Calculated properties

We ran r2SCAN0 on C₂₆H₁₆Te₂ [#14] and found that its calculated band gap is 3.45 eV.

We ran DFT-PBEsol on PbHgSSe [P3m1] and found that its calculated band gap is 0.45 eV.

When Ag2MnGaSe4 [Ama2] is calculated with TM, the calculated band gap is 0.00 eV.

We ran DFT-PBEsol on Y₃NiZn₂Al₃ [#189] (+1% uniaxial strain parallel to [0001]) and found that its calculated band gap is 0.00 eV.